Simulation summary

formula & symmetry & case & method & remark & result \\
\hline
an isolated pair of neutral Sc and Co atoms & - & lowest electronic state found, head-on collision, by centre-of-mass energy & scalar-relativistic r²SCAN & not checked against measurements & distance of closest approach (at 300 eV) 0.691 Å; distance of closest approach (at 1000 eV) 0.507 Å; distance of closest approach (at 3000 eV) 0.3403 Å \\
a shorted capacitor of wurtzite Al0.67Sc0.33N (0001) between Mo(110) electrodes & - & 8 cation planes thick, ordered alloy with zigzag chains of the rarer cation, bcc Mo strained to fit the film, abrupt single-domain model, with 1 N added for each outermost cation at its top interface & PBEsol on r²SCAN+rVV10 geometries & not checked against measurements; an electrode reconstructed & difference between the polarities in the two interfaces' mean electron barrier (polarized up minus down) -0.10 eV; energy difference between the polarities (polarized up minus down) -1.82 J/m² \\
3C-SiC & F-43m & Sn on C's site & DFT (r2SCAN) & the spin is unsure & unpaired electrons (charge +1) 1; unpaired electrons (charge 0) 0.0; local moment on the Sn atom (charge +1, in its PAW sphere) 0.24 μB \\
tetragonal (P42/nmc) phase of ZrO2 doped with Dy on 12.5% of cation sites, with 3.12% of the O sites vacant for charge compensation & - & stress-free, one quasi-random Zr28Dy4O62 cell & DFT-PBEsol & not checked against measurements & shortest edge of the pseudocubic cell 5.115 Å; middle edge of the pseudocubic cell 5.116 Å; longest edge of the pseudocubic cell 5.143 Å \\
wurtzite ZnO & - & complex of a Si-on-Zn substitution and a Zn vacancy, charge +1, spin 1/2, about C1 symmetry, nucleus: Zn with 4 O at 1.97 to 1.98 Å, 3.56 Å from the atom with the most spin & hybrid DFT (HSE06) & - & net spin on the atom (in its Voronoi cell) -0.001 electrons; net d spin on the atom (in its PAW sphere) 0.001 electrons \\
amorphous mixed oxide of indium, gallium and zinc in the atomic proportions 2:2:1 & - & hydroxyl's O at interstitial H (charge +1) & r²SCAN with half a core hole & such values missed their lab check; a learned potential made the glass; some sites include a lasting rearrangement of the glass & centroid of the O K-edge absorption (over 528 to 548 eV, with 1 eV broadening, calibrated to ZnO's measured peak, mean over 16 sites) 540.12 eV; centroid of the O K-edge absorption (over 528 to 548 eV, with 1 eV broadening, calibrated to ZnO's measured peak, lowest of 16 sites) 539.63 eV; centroid of the O K-edge absorption (over 528 to 548 eV, with 1 eV broadening, calibrated to ZnO's measured peak, highest of 16 sites) 540.89 eV; scatter (1σ) of the centroid of the O K-edge absorption (over 16 sites) 0.36 eV; centroid of the O K-edge absorption (over 528 to 548 eV, with 1 eV broadening, calibrated to ZnO's measured peak, mean over the 3 sites where it's bonded to 1 Ga and 1 Zn) 540.16 eV; centroid of the O K-edge absorption (over 528 to 548 eV, with 1 eV broadening, calibrated to ZnO's measured peak, mean over the 3 sites where it's bonded to 1 In and 1 Ga) 540.50 eV \\
gaseous Ir(acac)(C4H6)⁺ & - & doublet, cation of: (acetylacetonato)(butadiene)iridium & ωB97X-D3(BJ) & - & Hirshfeld charge on the Ir atom 0.48 e; Hirshfeld charge on the acetylacetonato ligand 0.11 e; Hirshfeld charge on the butadiene ligand 0.41 e; Hirshfeld spin population on the Ir atom 0.94; Hirshfeld spin population on the acetylacetonato ligand 0.05; Hirshfeld spin population on the butadiene ligand 0.01 \\
Si(SiH3)3-H + F⁻ (aqueous Si-H cleavage, Si cluster model) & - & 3 further explicit waters, etchant at 1 mol/L, direct path with no adduct & ωB97M-V/SMD//B3LYP-D4 & this method missed its lab check; the change with temperature is unreliable & Gibbs energy barrier at 80 °C (largest rise from the reactants or any minimum reached first) 138.8 kJ/mol; log10 of the Eyring rate per bond in s⁻¹ (80 °C, 1 mol/L of etchant) -7.7 \\
splitting of chemisorbed SiBr2Cl2 into adsorbed SiBrCl2 and a bromine adatom on Si-terminated NbSi2(10-12) & - & - & optB88-vdW//rev-vdW-DF2 & not checked against measurements & reaction energy (each species adsorbed separately) -1.32 eV \\
β-Si3N4(0001) with 6.0 NH2 and 6.0 NH per nm² & - & band of the bend of NH bonded to two Si (the 4th highest in wavenumber of 4 such; one mode per cell) at the reacting site after the step N-H* + Si(nPr)Cl3 → N-Si(nPr)Cl2* + HCl, 1.5 nm² cell & r²SCAN+rVV10 & such values missed their lab check in r2SCAN+rVV10; the product may have lower forms & harmonic wavenumber 921 cm-1; harmonic wavenumber with D in place of H 663 cm-1 \\
cyclo[CH(Si)CHCHCHCH] adsorbate on the Si-terminated (111) surface of CoSi2 & - & - & rev-vdW-DF2 & this method missed its lab check & formation energy (against SiH4(g), CH4(g) and H2(g)) 4.91 eV \\
isolated neutral Mn–Ge atom pair & - & lowest electronic state found, classical scattering by the repulsive part of the potential, by centre-of-mass energy & scalar-relativistic LDA & not checked against measurements & momentum-transfer cross section (at 100 eV) 3.58 Å²; momentum-transfer cross section (at 300 eV) 2.22 Å²; momentum-transfer cross section (at 1000 eV) 1.15 Å²; momentum-transfer cross section (at 3000 eV) 0.586 Å² \\
HfSiO4 (amorphous) & - & reaction Hf-O + HCl → Hf-Cl + H-O of one molecule with one Hf-O bond, at one 2.16 Å bond picked as typical, with the attacked Hf bonded to 7 O, and the leaving O to 1 Si and 2 Hf at angles of 91° and 137° to the bond & r²SCAN+rVV10 & a learned potential made the glass & computed gap of the cell at Γ (before the molecule comes) 4.76 eV; computed gap of the cell at Γ (with the molecule beside it, before it reacts) 4.73 eV \\
polar dissociation of an isolated Mn(OH)2 molecule to Mn(OH)⁺ and OH⁻ by electron impact & - & - & r²SCAN-D4//ωB97X-D3(BJ) & not checked against measurements & thermochemical threshold energy at 0 K 10.21 eV \\
c-In2O3 & - & complex of a F-on-O substitution and a Mg-on-In substitution, charge +1, spin 1/2, on the In site with 6 O at a mean 2.18 Å, about C1 symmetry, nucleus: F with 1 Mg at 2.14 Å and 3 In at 2.23 to 2.42 Å, part of the defect, 3.02 Å from the atom with the most spin & hybrid DFT (HSE06) & in a test radical the isotropic part was over 25% off the all-electron value & isotropic ¹⁹F hyperfine coupling a -3.84 MHz; axial ¹⁹F hyperfine coupling b (A∥ = a + 2b) 5.31 MHz \\
SiBCN (amorphous, 8 at% H, model formula Si28B24N54C8H10) & - & reaction Si-C + H2O → Si-OH + H-C of one molecule with one Si-C bond, at one 1.97 Å bond picked for a low product, with the attacked Si bonded to 3 N and 1 C, and the leaving C to 4 Si at angles of 94°, 115° and 116° to the bond & PBE0-D3(BJ) on r²SCAN+rVV10 geometries & the glass is a bond-switching model; this glass's gap and easiest reactions may be those of defects; the molecule splits at another bond first & computed gap of the cell at Γ (in the product) 3.86 eV \\
P substituting for one Ru atom at a depth of 4.3 Å in Al-terminated RuAl(100) & - & - & rev-vdW-DF2 & this method missed its lab check on pure metals & substitution energy (P taken from gaseous PH3 minus 3/2 H2, Ru returned to solid Ru) 0.65 eV \\
amorphous Ta2O5 with 4.7 OH per 100 Å² of surface & - & reaction C5H13O2Si* + H2O → C5H14O3Si + H* at a full inhibitor layer of trimethoxy(propyl)silane (bound by Si(nPr)(OMe)3 + H* → SiC5H13O2* + CH4O; 1.6 per nm²), 1.27 nm² cell & HSE06-D3(BJ)//r²SCAN+rVV10 & r2SCAN+rVV10 missed its lab check on layers' densities and losses; one patch of a glass that a learned potential made; other bonds change too; the slab has a lower form & activation barrier (from the adsorbed state) 2.66 eV; transition-state energy (relative to the separated reactants) 2.14 eV; reaction energy (from the separated reactants to the adsorbed products) -0.08 eV; reaction energy (from the separated reactants to the separated products) 1.69 eV; desorption energy of the gaseous product 1.77 eV \\
gaseous Co(SiCl3)(CO)2 & - & name: dicarbonyl(trichlorosilyl)cobalt & ωB97X-D3(BJ) & a ground state's spin is unsure & Hirshfeld charge on the Co atom 0.07 e; Hirshfeld charge on the trichlorosilyl ligand -0.22 e; least positive Hirshfeld charge on one carbonyl ligand 0.07 e; most positive Hirshfeld charge on one carbonyl ligand 0.08 e; Hirshfeld spin population on the Co atom 1.87; Hirshfeld spin population on the trichlorosilyl ligand 0.11 \\
Ge(111):H & - & reaction GeH3(g) + H* → GeH4(g) (abstraction by a radical) at a surface Ge atom, 1.25 nm² cell & r²SCAN+rVV10 & - & Ge-H distance at the transition state (a bond that the reaction forms) 2.27 Å; Ge-H distance at the transition state (a bond that the reaction breaks) 1.59 Å; lower bound on the transition state's imaginary frequency 568 cm-1 \\
gaseous HfCpF2⁻ & - & singlet, anion of: (cyclopentadienyl)difluorohafnium & B2GP-PLYP-D3(BJ)//ωB97X-D3(BJ) & - & electronic energy of the triplet relative to the singlet 0.68 eV \\
reaction [SbCl2(OH)(H2O)](aq) ⇌ [SbCl2(OH)2]⁻(aq) + H⁺(aq) & - & - & PBE0-D3(BJ)/SMD//B3LYP-D4 with no outer waters and a literature proton hydration energy & the same calculation in ωB97M-V/SMD missed its lab check; the method's mean absolute error on like measurements is 4.1 log units & pKa at 25 °C 3.2 \\
CuAl2 & No. 140 & Ar interstitial migration & RPBE on rescaled r²SCAN geometries & not checked against measurements; the small cell strains the interstitial, raising its energy; the small cell strains the saddle, raising its energy & migration barrier for diffusion in three dimensions (without zero-point energy) 1.56 eV; migration barrier for diffusion in three dimensions (with zero-point energy from r2SCAN) 1.55 eV \\
amorphous ternary oxide containing indium and gallium in a mole ratio of 3 to 1 & - & In atom (neighbours O at 2.10, 2.12, 2.15, 2.19, 2.22 and 2.41 Å; nearest metal Ga at 2.95 Å), defect-free, quenched sample 4 & r²SCAN ΔSCF & not checked against measurements; a learned potential made the glass & core-level In 3d binding-energy shift (relative to its element's mean in the defect-free film) -0.18 eV \\